When an ordered monolayer of the carboxylic acid C13H10O2 (R-COOH → RCOO* + ½ H2, R = biphenyl-4-yl) on bare (111)-oriented copper surface (1-molecule cell, 3.64 molecules/nm²) is calculated with BEEF-vdW on rev-vdW-DF2 geometries (remark: this kind of calculation missed its lab check; such changes were mostly too negative), the WF shift vs. uncoated substrate is -1.07 eV.